Crystal; Space group; System; Functional; Remark; Result
V_O in amorphous Ga-Zn-O (Ga:Zn = 2:1 at. ratio); -; 168-atom sample no. 7; r2SCAN + transition-state theory; "a learned potential made the glass; not checked against measurements; corrected for the glass's own relaxation"; "log10 of the defect's diffusivity in cm²/s (charge +2, at 100 °C) -23.0; log10 of the defect's diffusivity in cm²/s (charge +2, at 200 °C) -18.4; log10 of the defect's diffusivity in cm²/s (charge +2, at 300 °C) -15.5; log10 of the defect's diffusivity in cm²/s (charge +2, at 400 °C) -13.4"
H2 adsorbed on Mo(110) precovered with 3.6 Br per nm²; -; 1.12 nm² cell; rev-vdW-DF2; -; "net Bader charge on the adsorbate -0.16 e; work function change on adsorption -0.02 eV; highest harmonic wavenumber of the adsorbate 2521 cm-1"
p(2×2) asymmetric-dimer reconstruction of clean Si(100); -; "Ge atom (in GeH3; bonded to 3 H, and to Si of the surface) of reacted GeH4 (split into GeH3 (on Si) and H (on Si)), coverage 0.85 per nm²"; HSE06 ΔSCF on r2SCAN+rVV10 geometries; "its lab check passed, but had no case like this; a 3p hole stands in for the 3d one; other products may be lower"; core-level Ge 3d5/2 binding energy (from the vacuum level of the adsorbate-free surface, calibrated to one measured line) 35.11 eV
amorphous InGaZnO4 of low density (5.53 g/cm³); -; "O atom (bonded to 1 In, 1 Ga and 1 Zn; to 1 In, 1 Ga and 2 Zn without the defect; 1.59 Å from the defect) at interstitial H (charge -1; as a hydroxyl; nearest metals Zn at 2.4 Å, Zn at 2.5 Å, Zn at 2.7 Å, In at 3.2 Å and Ga at 3.3 Å)"; HSE06 on r2SCAN geometries; "such values missed their lab check; a learned potential made the glass; it may ionize in a larger cell; metals trap two of the electrons, and in HSE06 such forms are almost never as stable as charge +1; includes a lasting rearrangement of the glass"; quadrupole coupling C_Q of ¹⁷O -2.64 MHz
In-Ga-Zn oxide (amorphous, 3:2:1 metal atomic ratio); -; O atom (bonded to 3 In and 1 Ga at 1.92 to 2.44 Å), defect-free, quenched sample 1; r2SCAN with semicore states; "such values missed their lab check; a learned potential made the glass"; quadrupole coupling C_Q of ¹⁷O 3.17 MHz
cubic rocksalt (B1) GaN doped with titanium on 12.5% of the cation sites, charge-balanced by vacancies on 4.17% of the cation sites; -; stress-free, one quasi-random Ga40Ti6N48 cell; r2SCAN+rVV10; -; "mean Bader charge of Ga 1.75 e; mean Bader charge of Ti 2.09 e; mean Bader charge of N -1.72 e"
solute oxygen at the asymmetric (9 -5 -4 -3)/(-3 8 -5 -7) interface between two hcp ruthenium grains misoriented by 77°; -; lowest arrangement found, 8.69 solute atoms per nm²; PBEsol; "not checked against measurements; the solute changed the boundary's structure; a lower structure may exist"; segregation energy from its most stable site in bulk Ru (negative if bound) (mean per solute atom) -2.47 eV
fifth intermediate in the aqueous cleavage of the Si-N bond of Si(NH2)2F-NHSiH3 (a cluster model of silicon nitride) by H3PO4; -; "4 further explicit waters, etchant at 1 mol/L, associative path; at this point: adduct"; B3LYP-D4/C-PCM; -; Si-N distance (bond to the leaving group) 1.947 Å
In-Ga-Zn oxide (amorphous, 2:1:1 metal atomic ratio); -; "O atom (bonded to 4 In; 3.69 Å from the defect) at interstitial H (charge -1; as a hydroxyl; nearest metals In at 2.8 Å, In at 2.8 Å, In at 2.9 Å, In at 3.0 Å and In at 3.1 Å)"; HSE06 on r2SCAN geometries; "such values missed their lab check; a learned potential made the glass; it may ionize in a larger cell; metals trap two of the electrons, and in HSE06 such forms are almost never as stable as charge +1; includes a lasting rearrangement of the glass"; quadrupole coupling C_Q of ¹⁷O -1.80 MHz
Ca2HfO4; Pbca; -; r2SCAN+rVV10 with PBEsol's Born charges and ε∞; -; static dielectric constant (at 0 K) 17
quartz (SiO2); P3221; N–F defect pair (N(O)–F(i)), charge +1, spin 1/2, about C1 symmetry, nucleus: Si with 3 O at 1.58 to 1.59 Å and 1 N at 1.85 Å, 1.85 Å from the atom with the most spin; DD-PBE0 on HSE06 geometries; -; net spin on the atom (in its Voronoi cell) -0.005 electrons
amorphous HfO2 with 6.7 F per nm²; -; reaction Hf* + 4 F* + 4 SiI4(g) → Hf vacancy + HfI4(g) + 4 SiFI3(g) at a top Hf atom (originally bonded to 5 F and 1 O), 1.19 nm² cell; RPBE//r2SCAN+rVV10; "r2SCAN+rVV10 missed its lab check on which materials etch; one patch of a glass that a learned potential made; the surface is metastable, as it has a lower form"; overall reaction energy per atom removed 1.07 eV